Computed values

## ScAl5In2N8 in P2/m
MACE-MPA-0 (machine-learned potential) results
polycrystalline shear modulus in the Voigt-Reuss-Hill approximation: 129.0 GPa
Hill-averaged Young's modulus: 323.9 GPa
largest normal-mode wavenumber at the simulation cell's Brillouin-zone center: 700.8 1/cm
ΔH<sub>mix</sub> relative to Sc<sub>3</sub>InN<sub>4</sub> (R-3m) and Al<sub>3</sub>InN<sub>4</sub> (R-3m): 28.48 meV/atom

## WP (110) in I4<sub>1</sub>md, no. 109, 4.5 Å slab
GGA-PBE results
workfunction: 4.7 eV

## Zr<sub>2</sub>Au (001) in I4/mmm, no. 139, 11.4 Å slab
GGA-PBE results
workfunction: 4.1 eV

## AgAl<sub>3</sub> (111) in Pm-3m, no. 221, 7.0 Å slab
GGA-PBEsol results
average nearest-neighbor distance: 2.845 Å
slab thickness between the outermost nuclei: 4.748 Å
minimum distance between any two atoms: 2.838 Å

## HfC, (001)-oriented film, ~14 Å thick, outermost Hf replaced by Zr
GGA-PBEsol results
workfunction: 4.0 eV

## Li15Si4 in I-43d, Ge substituting for Si, 1 in 8
WC results
remark: doubtful: it includes the strain energy of another functional's geometry
energy of substitution: -0.5 eV

## orthorhombic CsPbBr3 in Pnma
GGA-PBEsol results
theoretical lowest direct bandgap: 2.851 eV

## ordered Si<sub>0.5</sub>Ge<sub>0.5</sub> in P1, no. 1, neutral V<sub>Si</sub> center (site 4 of 5), 30-atom supercell, Si-rich conditions
r²SCAN results
remark: doubtful: it includes the strain energy of another functional's geometry
formation enthalpy: 3.3 eV

## MgY2Ge2 in P4/mbm
r²SCAN+rVV10 results
remark: doubtful: it includes the strain energy of another functional's geometry
formation energy: -0.9 eV per atom

## Pd, (001)-oriented film, ~14 Å thick
revPBE results
theoretical band gap: 0.0 eV

## orthorhombic TlI, 2D sheet, 1-layer-thick film
HSE06@PBE results
theoretical lowest direct bandgap: 3.398 eV
observed: bulk TlI (Cmcm): band gap 2.79 eV

## orthorhombic NaO4Cl in Cmcm, (001) surface, 14.2 Å film
HSE06@PBE results
theoretical band gap: 7.6 eV